Within a collision-limit estimate on PBE0-D3(BJ), the gas-phase reaction Hf(SiMe3)(OMe)3 → Hf(OMe)3 + SiMe3 (remark: not checked against measurements) is found to have a log10 of an upper bound on the high-pressure rate constant in s⁻¹ (200 °C) of -8.7, a log10 of an upper bound on the high-pressure rate constant in s⁻¹ (300 °C) of -3.8 and a log10 of an upper bound on the high-pressure rate constant in s⁻¹ (400 °C) of -0.3.
Within PBEsol on HSE06 geometries, the complex formed by a Cr interstitial and an In substitutional in c-Si (charge +1, spin 2, about Cs symmetry, nucleus: Si with 4 Si at 2.33 to 2.36 Å, 4.89 Å from the atom with the most spin) is found to have a net spin on the atom (in its Voronoi cell) of 0.029 electrons.